DFT results

transition state 2 for Si-N bond breaking by H2O in the silicon nitride model cluster SiF3-NHSi(OH)3 in water, 3 further explicit waters, in pure water, associative path; at this point: H transfer by ωB97M-V/SMD//B3LYP-D4 → Si(central)–N(leaving) Wiberg index 0.75, intrinsic atomic orbital partial charge on the central silicon atom 1.97 e, partial charge on the leaving nitrogen from intrinsic atomic orbital analysis -1.22 e